With hybrid DFT (HSE06), we obtain for Sr$_{3}$Ca$_{3}$HfO$_{8}$ [C2/m] (+2% [001] uniaxial strain, lateral dimensions fixed) a computed E$_{g}$^dir of 5.379 eV, an E$_{strain}$ of 3.138 meV per atom and a uniaxial stress σ (positive in tension) of 3.356 GPa.